Simulation summary

K2NiF4-type La2NiO4, under biaxial strain of +1% in the (001) plane
functional: DFT (r2SCAN)
net magnetization: 0.3 μ_B/atom

Cr4IrCoSi2 (#115)
functional: DFT (LDA)
remark: doubtful
net magnetization: 0.3 μ_B/atom

CaRuCoO6 (#162)
functional: DFT (r2SCAN)
net magnetization: 0.5 μ_B/atom

CsCoS2 (#71), (100) biaxial strain, ε_∥ = -2.25%, ε_⊥ = 0
functional: DFT (r2SCAN)
net magnetization: 0.9 μ_B/atom

Co2PdPtNi5 (#1)
functional: DFT (r2SCAN)
net magnetization: 0.9 μ_B/atom

EuAgSF (#129)
functional: PBEsol+SOC
net magnetization: 1.7 μ_B/atom

MnPd3Co3Pt (#99), lattice fixed to that of MnFe3Co3Pt
functional: TM
net magnetization: 1.2 μ_B/atom

DyAgCu4 (#216), under biaxial strain of -1% in the (111) plane
functional: DFT (r2SCAN)
net magnetization: 0.8 μ_B/atom
experiment: unstrained DyAgCu4 (AuBe5 type, F-43m): saturation moment per atom 1.47 μB (polycrystal, 4.2 K, extrapolated to infinite field, Faraday magnetization)

Mn2CoPb (#216), lattice fixed to that of Mn2CoGe
functional: rSCAN
net magnetization: 2.0 μ_B/atom

Ti4NbCo5 (#123), (100) biaxial strain, ε_∥ = -2.4%, ε_⊥ = 0
functional: DFT (PBEsol)
remark: doubtful
net magnetization: 0.0 μ_B/atom

AlCoF6 (R-3)
functional: rMS-RPBEl
net magnetization: 0.5 μ_B/atom

Rh3Co (#194)
functional: DFT (r2SCAN)
net magnetization: 1.0 μ_B/atom

CrAs2Se6 (R3), +1.6% biaxial strain in the (0001) plane
functional: rev-vdW-DF2
net magnetization: 0.2 μ_B/atom

TaTiVWS8 (#10)
functional: vdW-DF2
net magnetization: 0.1 μ_B/atom

MnGeSe4 (C2/m), on the lattice of MnGeS4
functional: hybrid DFT (HSE06)
net magnetization: 0.5 μ_B/atom

CuAl2O4 (Fd-3m), at 6 GPa
functional: DFT (PBEsol)
net magnetization: 0.1 μ_B/atom